Simulation summary

compound & symmetry & theory & remark & net moment [μB/atom] \\
\hline
BaNb$_{2}$O$_{4}$ & Pmmn, no. 59 & r2SCAN+rVV10 & - & 0.00 \\
Ti3Ni2Sn3 & P3m1 & r2SCAN+rVV10 & - & 0.00 \\
CsO$_{2}$Sc & Cmce, no. 64 & r2SCAN+rVV10 & - & 0.00 \\
ISbTe$_{2}$Zn$_{4}$ & I-42m, no. 121 & DFT (r2SCAN) & - & 0.00 \\
La$_{2}$O$_{11}$Ti$_{4}$ & P6$_{3}$/m, no. 176 & DFT (r2SCAN) & - & 0.00 \\
Bi$_{2}$Nb$_{3}$S$_{12}$Ta$_{3}$ & P-62m, no. 189 & hybrid DFT (HSE06) & - & 0.00 \\
Bi$_{5}$La$_{3}$Mg & P6$_{3}$/mcm, no. 193 & DFT (r2SCAN) & - & 0.00 \\
Ag$_{2}$O$_{2}$Zn & P4$_{1}$2$_{1}$2, no. 92 & DFT (r2SCAN) & - & 0.00 \\
beta-domeykite (AsCu$_{3}$) & P6$_{3}$cm, no. 185 & DFT (r2SCAN) & - & 0.00 \\
NSiV$_{3}$ & Cmcm, no. 63 & DFT (r2SCAN) & - & 0.00 \\
LiPt2Ga4 & R-3m & DFT (r2SCAN) & - & 0.00 \\
Ca3In4O8 & I4/mmm & DFT (r2SCAN) & - & 0.00 \\
vaterite-type BDyO$_{3}$ & C2/c, no. 15 & DFT (r2SCAN) & 4f moments left out & 0.00 \\
Li$_{2}$N$_{4}$Zr$_{3}$ & R-3m, no. 166 & DFT (r2SCAN) & - & 0.00 \\
FeTcTi$_{2}$ & Fm-3m, no. 225 & DFT (r2SCAN) & - & 0.12 \\
BaLaS$_{4}$Sc$_{2}$Se$_{2}$Tl & Cmmm, no. 65 & DFT (r2SCAN) & - & 0.00 \\
AgAlSi$_{2}$As$_{4}$ & #121 & DFT (r2SCAN) & - & 0.00 \\
BaCaAg4 & P6/mmm & DFT (r2SCAN) & - & 0.00 \\
Na$_{2}$Sn$_{5}$Zn & Cc, no. 9 & DFT (r2SCAN) & - & 0.00 \\
CoNi3Si8 & C2/m & DFT (r2SCAN) & - & 0.00 \\
Ra4Ba2Hf5TiO18 & C2/m & DFT (r2SCAN) & - & 0.00 \\
CuOTl & I4/mmm, no. 139 & r2SCAN+U & - & 0.00 \\
antifluorite BBe$_{2}$ & - & DFT (r2SCAN) & - & 0.00 \\
NNbO$_{3}$Ti & Amm2, no. 38 & r2SCAN+U & - & 0.00 \\
BaSb$_{2}$ & P2$_{1}$/m, no. 11 & r2SCAN+rVV10 & - & 0.00 \\
Zn3Sn4O7 & Cmc21 & hybrid DFT (HSE06) & - & 0.00 \\
BiSb$_{3}$Zn$_{2}$ & P4$_{1}$, no. 76 & r2SCAN+rVV10 & - & 0.00 \\
NiV2Se6 & C2/m & DFT (r2SCAN) & - & 0.00 \\
CsCl-type AlNi & - & DFT (r2SCAN) & - & 0.00 \\
H$_{2}$In$_{3}$Mg$_{4}$ & I4/mmm, no. 139 & DFT (PBEsol) & - & 0.00 \\
In$_{8}$O$_{11}$Sc$_{2}$ & I4/m, no. 87 & DFT (r2SCAN) & - & 0.00 \\
MnO$_{4}$TiV & P4$_{1}$22, no. 91 & r2SCAN+U & - & 0.00 \\